First-principles data

malayaite (CaSnSiO5)
functional: r²SCAN
net magnetic moment: 0.00 μB per atom

scandium(III) selenide (space group R-3)
functional: r²SCAN
formation energy: -1.95 eV per atom

AgSb2S3Cl (space group P21/m)
functional: r2SCAN+rVV10
formation energy: -0.39 eV per atom

Ta2Nb (space group I4/mmm), wavelength: 885, thickness: 10
functional: r2SCAN, from the optical spectrum
plasma energy of the free electrons: 8.31 eV